Computed values

Formula & Symmetry & Case & Functional & Remark & Energy of formation [eV] \\
\hline
ordered Sn$_{0.5}$Si$_{0.125}$Ge$_{0.375}$ & No. 6 & neutral vacancy on the Sn sublattice (VSn) (site 8 of 8), 32-atom supercell, elemental reference states & SevenNet-0+D3(BJ) (machine-learned potential) & doubtful: a label or description may not fit the structure that was computed & 0.00 \\
MgZn$_6$Te$_7$ & No. 160 & neutral Te self-interstitial ($\mathrm{Te_{i}}$), 42-atom supercell, elemental reference states & r²SCAN+SOC & doubtful: it includes the strain energy of another functional's geometry & 1.90 \\